CsBa (C2/m, monoclinic)
functional: LDA
mean density of states in a window of roughly ±0.2 eV centred on E$_{F}$: 1.453 states/eV per atom

LiAlHf$_{2}$O$_{6}$ (P4/mmm, tetragonal)
functional: MACE-MPA-0 (machine-learned potential)
volume: 13.5 Å^3/atom